DFT results

| Crystal | Case | Method | Remark | Result |
|---|---|---|---|---|
| substrate-free ZrO2 film 3 cation layers thick, cut parallel to the (111) plane of the monoclinic P21/c crystal | in-plane lattice relaxed, with areas as cut, bare | r2SCAN+rVV10 | not checked against measurements; the k-mesh can miss a band edge | VBM depth below the mean vacuum level of the two faces 7.21 eV; mean of the top- and bottom-surface EAs 2.85 eV; calculated band gap (counting any surface states) 4.4 eV |
| a free-standing (001) film of 6 cation layers cut from polar orthorhombic (Pca21) HfO2 | polar axis c, at -3% biaxial strain, with 1 × (OH⁻ added on the positive face and H⁺ added on the negative face) per 25 Å² cell | r2SCAN+rVV10 | the same calculation in HSE06 missed its lab check; sensitive to the arrangement of H; the k-mesh can miss a band edge | bulk-based ionization potential (IP) of the positive polar face 6.74 eV; IE from the bulk valence band edge (P⁻ face) 7.32 eV |
| substrate-free Hf0.5Zr0.5O2 film 5 cation layers thick, cut parallel to the (-111) plane of the monoclinic P21/c crystal | Hf and Zr in alternate planes, with 4 × (O replaced by NH) on each face per 44 Å² cell | one-shot HSE06 on r2SCAN+rVV10 orbitals and geometries | not checked against measurements; sensitive to the arrangement of H; the k-mesh can miss a band edge | ionisation energy on the higher-vacuum-level side 5.48 eV; ionisation energy I measured to the lower of the slab's two vacuum levels 5.06 eV; χ (face with higher E_vac) 1.15 eV; EA (lower-vacuum-level face) 0.73 eV; calculated band gap (counting any surface states) 4.3 eV |
| I41/amd TiO2 (anatase) as a freestanding (101) slab 4 cation layers thick | in-plane lattice relaxed, with areas as cut, bare | one-shot HSE06 on r2SCAN+rVV10 orbitals and geometries | not checked against measurements; the k-mesh can miss a band edge | VBM depth below the mean vacuum level of the two faces 8.44 eV |
| free-standing (-201) nanosheet of β-Ga2O3 (C2/m) containing 6 layers of cations | indexed on a 12.2 × 3.0 × 5.8 Å cell, 2×1 cell, with 1 × (O replaced by 2 F) on each face per 45 Å² cell | one-shot HSE06 on r2SCAN+rVV10 orbitals and geometries | not checked against measurements; the k-mesh can miss a band edge | VBM depth below the mean vacuum level of the two faces 10.17 eV; mean of the top- and bottom-surface EAs 5.99 eV; calculated band gap (counting any surface states) 4.2 eV |
| free-standing wz-AlN(11-20) (bulk space group P6_3mc, thickness of 10 cation layers) | with 3 H2O taken up on each face per 27 Å² cell | one-shot HSE06 on r2SCAN+rVV10 orbitals and geometries | not checked against measurements; sensitive to the arrangement of H; the k-mesh can miss a band edge | VBM depth below the mean vacuum level of the two faces 6.38 eV; mean of the top- and bottom-surface EAs 1.14 eV; calculated band gap (counting any surface states) 5.2 eV |
| a free-standing (100) film of 6 cation layers cut from polar orthorhombic (Pca21) ZrO2 | polar axis c, 1×2 cell, bare, doped with 1 Si for Zr per 51 Å² cell, dopants in the second cation layer | one-shot HSE06 on r2SCAN+rVV10 orbitals and geometries | not checked against measurements; includes the doped film's leaving its phase; the k-mesh can miss a band edge | ionization energy (IE) on the side nearer the dopant atoms 8.34 eV; ionization potential on the side away from the dopants 8.40 eV; EEA at the dopant-side face 3.19 eV; electron affinity χ on the far side of the film 3.24 eV; calculated band gap (counting any surface states) 5.2 eV |